First-principles data

Q: What does HISS give for SrPdZnGa in R3m, No. 160?
A: The calculated band gap is 0.0 eV.

Q: What does HISS give for LaIrGa₃ in Fmm2, No. 42?
A: The calculated band gap is 0.0 eV.

Q: What does HSE12s give for AgCd₂InS₄ in I-42m, No. 121?
A: The calculated band gap is 1.9 eV.

Task: estimate the PBEsol result for Hf₂Nb₄CN₅ in P3m1, No. 156.
Answer: calculated band gap 0.0 eV